Calculated properties

With r²SCAN, we obtain for L12 Cu3Al (Pm-3m) a density of states N(E) averaged over approximately EF ± 0.2 eV of 0.290 states/eV per atom, a mean Fermi velocity ⟨vF⟩ of 10.75 10⁵ m/s and a total energy with respect to the Pmmm structure of -32.31 meV/atom.

Calculations on MnPdTe2 (P-3m1, trigonal) with GGA-PBE yield a density of states N(E) averaged over approximately EF ± 0.2 eV of 0.511 states/eV per atom, a DOS spin polarization near EF of 17.48 % and a highest spin magnetic moment among all atomic sites of 3.420 Bohr magnetons.

With GGA-PBEsol, we obtain for a 2D sheet of MoPtS4 a density of states N(E) averaged over approximately EF ± 0.2 eV of 0.783 states/eV per atom.

With GGA-PBEsol, we obtain for IrPdSi2 (Pmn21, orthorhombic) (biaxially strained by -1.5% in the (001) plane) a density of states N(E) averaged over approximately EF ± 0.2 eV of 0.184 states/eV per atom, a strain-induced change in total energy of 7.413 meV/atom and an average of the two in-plane principal stresses (tension taken as positive) of -5.492 GPa.